Simulation summary

rev-vdW-DF2 predicts that a two-dimensional structure of ordered ReS1.5Se0.5 (space group #2) (2 layers) has a mean NN distance of 2.391 Å, a vertical distance between the top and bottom atoms of 9.717 Å and a mean interlayer distance of 6.175 Å.
DFT (r2SCAN) gives MoTaV(100) (space group #129) (7.8 Å film) a mean NN distance of 2.572 Å, an extent of the slab's atomic coordinates along the surface normal of 6.097 Å and a minimum nearest-neighbour distance of 2.412 Å.
DFT-PBEsol predicts that the (100) surface of Co2Zn2Ga (space group P4/mbm) (8.8 Å film) has a mean NN distance of 2.335 Å, an extent of the slab's atomic coordinates along the surface normal of 7.377 Å and a minimum nearest-neighbour distance of 2.222 Å.
DFT (r2SCAN) predicts that the (110) surface of Y2CoAl (space group P4/mmm) (7.2 Å film) has a mean NN distance of 2.953 Å, an extent of the slab's atomic coordinates along the surface normal of 5.047 Å and a minimum nearest-neighbour distance of 2.787 Å.
DFT (r2SCAN) gives GaHf4Zn(101) (space group #124) (4.0 Å film) a mean NN distance of 2.748 Å, an extent of the slab's atomic coordinates along the surface normal of 2.559 Å and a minimum nearest-neighbour distance of 2.661 Å.
DFT (r2SCAN) gives As2K2Pt(100) (space group #63) (9.5 Å film) a mean NN distance of 2.785 Å, an extent of the slab's atomic coordinates along the surface normal of 8.823 Å and a minimum nearest-neighbour distance of 2.447 Å.
DFT-PBEsol predicts that a (10-10) film of Mg2Eu (about 11 Å thick, with Ca for the outermost Eu) has a mean NN distance of 3.211 Å, a vertical distance between the top and bottom atoms of 8.998 Å and a shortest interatomic distance between a substituted site and the remainder of the film of 3.490 Å.
DFT (r2SCAN) gives PtTa8(100) (space group #139) (14.4 Å film) a mean NN distance of 2.793 Å, an extent of the slab's atomic coordinates along the surface normal of 12.68 Å and a minimum nearest-neighbour distance of 2.744 Å.
DFT (r2SCAN) gives In5PtY3(10-10) (space group #189) (12.8 Å film) a mean NN distance of 2.896 Å, an extent of the slab's atomic coordinates along the surface normal of 11.33 Å and a minimum nearest-neighbour distance of 2.798 Å.
hybrid DFT (HSE06) gives the (001) surface of K2TiBr4I2 (space group C2/m) (6.2 Å film) a mean NN distance of 2.752 Å, an extent of the slab's atomic coordinates along the surface normal of 3.851 Å and a minimum nearest-neighbour distance of 2.502 Å.
DFT (r2SCAN) gives the (11-20) surface of TaFeB4 (space group P6/mmm) (6.2 Å film) a mean NN distance of 1.921 Å, an extent of the slab's atomic coordinates along the surface normal of 4.646 Å and a minimum nearest-neighbour distance of 1.730 Å.
DFT (r2SCAN) gives S2Te2Y3(001) (space group #12) (14.4 Å film) a mean NN distance of 2.822 Å, an extent of the slab's atomic coordinates along the surface normal of 12.93 Å and a minimum nearest-neighbour distance of 2.673 Å.
DFT (r2SCAN) gives the (0001) surface of TaPd3 (space group P63/mmc) (11.5 Å film) a mean NN distance of 2.687 Å, an extent of the slab's atomic coordinates along the surface normal of 9.273 Å and a minimum nearest-neighbour distance of 2.649 Å.
DFT (r2SCAN) predicts that Co2LaY(010) (space group #38) (8.0 Å film) has a mean NN distance of 2.428 Å, an extent of the slab's atomic coordinates along the surface normal of 6.394 Å and a minimum nearest-neighbour distance of 2.226 Å.
hybrid DFT (HSE06) predicts that CdPb4S5(110) (space group #79) (19.4 Å film) has a mean NN distance of 2.684 Å, an extent of the slab's atomic coordinates along the surface normal of 17.91 Å and a minimum nearest-neighbour distance of 2.503 Å.
r²SCAN+D3(BJ) gives a two-dimensional structure of Mo5S7SeTe2 (space group #8) (2 layers) a mean NN distance of 2.445 Å, a vertical distance between the top and bottom atoms of 10.56 Å and a mean interlayer distance of 6.507 Å.